Simulation summary

Compound  Case  Functional  Result
gaseous Ge(NHtBu)4  -  PBE0-D3(BJ)  Ge-N bond distance, center to ligand 1.830 Å; IAO charge on the central Ge 1.31 e; Bader charge of the central Ge atom 2.22 e
the intermediate in the aqueous cleavage of the Ge-N bond of Ge(OH)3-NHGeH3 (a cluster model of germanium oxynitride) by H3PO4  3 further explicit waters, etchant at 1 mol/L, associative path; at this point: adduct  B3LYP-D4/C-PCM  r(Ge–N_leaving) 2.020 Å
first transition state in the aqueous cleavage of the Ge-N bond of Ge(OH)3-NHGe(OH)3 (a cluster model of the oxidised surface of a nitride of Ge) by HF with H3O⁺  3 further explicit waters, etchant at 1 mol/L, its parts already together, associative path; at this point: Ge-F forms  B3LYP-D4/C-PCM  r(Ge–N_leaving) 1.948 Å; absolute value of the imaginary frequency 92 cm^-1; length of the partially formed Ge-F bond 2.572 Å; angle between the incoming and leaving groups at the reaction center 73 °
the fourth transition state in the aqueous cleavage of the Ge-N bond of Ge(OH)3-NH2 (a cluster model of the oxidised surface of a nitride of Ge) by F⁻  3 further explicit waters, etchant at 1 mol/L, associative path; at this point: Ge-N breaks  B3LYP-D4/C-PCM  r(Ge–N_leaving) 2.864 Å; absolute value of the imaginary frequency 121 cm^-1
first intermediate in the aqueous cleavage of the Ge-N bond of Ge(OH)3-NHGe(OH)3 (a cluster model of the oxidised surface of a nitride of Ge) by water  3 further explicit waters, in pure water, associative path; at this point: adduct  B3LYP-D4/C-PCM  r(Ge–N_leaving) 2.006 Å
first intermediate in the aqueous cleavage of the Ge-N bond of Ge(OH)3-NHGeH3 (a cluster model of germanium oxynitride) by OH⁻  3 further explicit waters, etchant at 1 mol/L, associative path; at this point: adduct  B3LYP-D4/C-PCM  r(Ge–N_leaving) 1.858 Å
gaseous Ge(NHMe)4  -  PBE0-D3(BJ)  Ge-N bond distance, center to ligand 1.825 Å; IAO charge on the central Ge 1.34 e; Bader charge of the central Ge atom 2.20 e
the first transition state in the aqueous cleavage of the Ge-N bond of Ge(OH)3-NHGe(OH)3 (a cluster model of the oxidised surface of a nitride of Ge) by HF  3 further explicit waters, etchant at 1 mol/L, associative path; at this point: Ge-F forms and H transfer  B3LYP-D4/C-PCM  r(Ge–N_leaving) 1.822 Å; absolute value of the imaginary frequency 107 cm^-1; length of the partially formed Ge-F bond 2.496 Å; angle between the incoming and leaving groups at the reaction center 81 °